Simulation summary

Within DFT (r2SCAN), HfNiAs2 (space group P4/nmm) (remark: metallic, and in good metals electrons carry most of the heat) is found to have a K/G of 2.35, a longitudinal elastic wave velocity (vl) of 4.74 km s⁻¹, a vt of 2.47 km s⁻¹, an average acoustic velocity of 2.76 km s⁻¹, a TD of 327 K and a lower limit of lattice thermal conductivity of 0.85 W m-1 K-1. monoclinic Br6CsPuRb2 (space group P2_1/c, No. 14) was studied in r²SCAN+U, where its formation energy per atom equals -2.03 eV per atom. Within DFT (r2SCAN), BaMg8Zn4 (space group I4/mmm) is found to have a maximum ρλ over the transport axes of 23.4 ×10⁻¹⁶ Ω m². triclinic As2Cu4O9 (space group P-1, No. 2) was studied in r²SCAN+U, where its ⟨V_Bader⟩(Cu) equals 10.4 Å³, its ⟨V_Bader⟩(As) equals 7.7 Å³ and its ⟨V_Bader⟩(O) equals 13.8 Å³. Within DFT (r2SCAN), monoclinic CaN2Sr (space group C2/m, No. 12) is found to have a linear pressure coefficient of Eg of 5.3 meV/GPa, a calculated bandgap volume deformation potential αV of -0.28 eV, a calculated aV (lowest direct gap) of 0.40 eV, a log-log slope of magnetic moment versus volume of 0.18 and a bulk modulus of 53.3 GPa. Sc2GeTe (space group R3m) was studied in DFT (r2SCAN), where its maximum ρλ over the transport axes equals 81.2 ×10⁻¹⁶ Ω m². Within r²SCAN+U, rhombohedral FeMg2O6Sb (space group R3, No. 146) is found to have a stiffness matrix element C15 of 3.6 GPa. triclinic C14H13N5O2S (space group P-1, No. 2) was studied in r²SCAN+rVV10, where its formation energy per atom equals -0.02 eV per atom. Within DFT (r2SCAN), orthorhombic As3LaSi (space group Pbca, No. 61) is found to have a principal EFG component Vzz at the La site of 4.85 ×10²¹ V/m², a (Vxx − Vyy)/Vzz at the La site of 0.40, an absolute value of eQV_zz/h at the lanthanum nucleus of 24.2 MHz, a highest nuclear quadrupole resonance frequency of lanthanum of 5.09 MHz, a principal EFG component Vzz at the Si site of -2.15 ×10²¹ V/m² and a (Vxx − Vyy)/Vzz at the Si site of 0.62. Within r²SCAN+U, FeScO3 (space group P63/mmc) is found to have a conduction-band effective mass of 2.90 m_0. trigonal F6HgMgZn (space group P-31c, No. 163) was studied in r²SCAN + SOC, where its SOC-induced valence-band spin splitting equals 0.00 meV, its linear-in-k valence-band spin-splitting parameter equals 0.00 eV Å, its conduction-band spin splitting equals 0.00 meV and its spin-splitting strength α in the conduction band equals 0.00 eV Å. D019 Fe3Sn was studied in DFT (r2SCAN), where its compression modulus equals 115 GPa. Within r²SCAN+U, YbFeF6 (space group R-3) is found to have a μ0M of 0.38 T. Within hybrid DFT (HSE06), CuNiSbSe3 (space group P212121) is found to have a calculated bandgap energy of 1.12 eV. Within DFT (r2SCAN), orthorhombic Au4InPd3 (space group Immm, No. 71) is found to have an atomic volume of 16.7 A^3/atom. rhombohedral ClH3Na4 (space group R-3m, No. 166) was studied in hybrid DFT (HSE06), where its calculated smallest direct gap equals 5.03 eV and its calculated Eg (with SOC) equals 4.92 eV. Within DFT (r2SCAN), tetragonal Sn9SrY2 (space group P4/mmm, No. 123) is found to have a ⟨V_Bader⟩(Sr) of 18.6 Å³, a ⟨V_Bader⟩(Y) of 17.3 Å³ and a ⟨V_Bader⟩(Sn) of 29.7 Å³. Mn2ZrF8 (space group I-4) was studied in r²SCAN+U, where its mean atoms-in-molecules (AIM) charge on Mn equals 1.69 e, its mean atoms-in-molecules (AIM) charge on Zr equals 2.90 e and its mean atoms-in-molecules (AIM) charge on F equals -0.78 e. orthorhombic Na2O4Se (space group Fddd, No. 70) was studied in hybrid DFT (HSE06), where its calculated bandgap energy equals 5.65 eV. Within DFT (r2SCAN), cubic MgPdRuSn (space group F-43m, No. 216) is found to have a shear modulus of 58.3 GPa, a Young's modulus (Y) of 155 GPa, a Poisson's ratio of 0.33, a D_calc of 9.13 g/cc, a bulk modulus of 153 GPa and a universal anisotropic index of 1.7. Within DFT (r2SCAN), orthorhombic BaN8OSi6 (space group Imm2, No. 44) is found to have a K/G of 1.64, a longitudinal elastic wave velocity (vl) of 9.30 km s⁻¹, a vt of 5.39 km s⁻¹, an average acoustic velocity of 5.98 km s⁻¹, a TD of 780 K and a lower limit of lattice thermal conductivity of 2.1 W m-1 K-1. rhombohedral AgAu4SiZn2 (space group R-3m, No. 166) was studied in DFT (r2SCAN) (remark: metallic, and in good metals electrons carry most of the heat), where its K/G equals 8.44, its longitudinal elastic wave velocity (vl) equals 3.09 km s⁻¹, its vt equals 0.99 km s⁻¹, its average acoustic velocity equals 1.12 km s⁻¹, its TD equals 131 K and its lower limit of lattice thermal conductivity equals 0.43 W m-1 K-1. NaLiPuCl5 (space group C2/c) was studied in r²SCAN+rVV10, where its atomic volume equals 27.0 A^3/atom. Within r²SCAN+U shifted to the HSE06 gap, trigonal MnO6PdTe (space group P-31c, No. 163) is found to have a calculated onset energy in excess of the band gap Eg of 0.03 eV, a photon energy hν at the 10 per micron onset of direct absorption of 2.60 eV, an absorption coefficient at 589 nm from direct transitions of 0.00 per μm and a limiting efficiency of a 0.5-micrometre-thick solar cell based on the direct absorption spectrum of 12.6 %.